First-principles data

1. RuCuAl4 [I422, no. 97]: PBEsol calculated band gap 0.00 eV